Computed values

tetragonal HfTi4C4P (I4/mmm, no. 139), at the lattice parameters of HfZr4C4P; SCAN+rVV10; electronic density of states near the Fermi level (within about 0.2 eV): 0.226 states/eV per atom
rhombohedral Nb3Ru4In (R-3m, no. 166), (0001) biaxial strain, ε∥ = +1.5%, ε⊥ = 0; DFT (r2SCAN); electronic density of states near the Fermi level (within about 0.2 eV): 1.102 states/eV per atom; strain energy: 11.19 meV atom⁻¹; half-trace of the in-plane stress tensor (compression negative): 6.954 GPa
NaCl-type GaTe, +1% strain applied along the [110] axis; hybrid DFT (HSE06); electronic density of states near the Fermi level (within about 0.2 eV): 0.390 states/eV per atom; mean Fermi speed: 11.54 10⁵ m/s
rhombohedral MnPd2Al4 (R-3m, no. 166); DFT (PBEsol); electronic density of states near the Fermi level (within about 0.2 eV): 0.621 states/eV per atom; electron spin polarization in an energy window around EF: -65.54 %; largest single-site spin moment (m_max): 1.991 Bohr magnetons; orbital part of the moment on the most strongly magnetic element: 0.042 Bohr magnetons
orthorhombic Rb2PdPtO4 (Amm2, no. 38), -1.2% equibiaxial strain in (100); DFT (r2SCAN); electronic density of states near the Fermi level (within about 0.2 eV): 0.713 states/eV per atom; strain energy: 1.612 meV atom⁻¹; half-trace of the in-plane stress tensor (compression negative): -0.779 GPa
monoclinic PtTaF6 (C2/m, no. 12), -3.6% equibiaxial strain in (100); DFT-LDA; electronic density of states near the Fermi level (within about 0.2 eV): 0.469 states/eV per atom; strain energy: 6.940 meV atom⁻¹; half-trace of the in-plane stress tensor (compression negative): -2.105 GPa
Ba3Ga4Pb2 (C2/m); DFT-LDA; electronic density of states near the Fermi level (within about 0.2 eV): 0.452 states/eV per atom
tetragonal Cs2MnF2I4 (I4/mmm, no. 139); BEEF-vdW; electronic density of states near the Fermi level (within about 0.2 eV): 0.194 states/eV per atom; electron spin polarization in an energy window around EF: 31.61 %; largest single-site spin moment (m_max): 3.178 Bohr magnetons